Calculated properties

NaLi3H4 (Pm-3m) by GGA-PBE => highest zone-centre vibration of the computed cell 1132 cm⁻¹, energy of mixing from NaH and LiH in the Fm-3m structure 59.41 meV/atom
Ca$_3$PbI$_8$ (#164) by PBE+D3(BJ) => highest zone-centre vibration of the computed cell 209.6 cm⁻¹, energy of mixing from PbI2 and CaI2 in the P-3m1 structure 0.780 meV/atom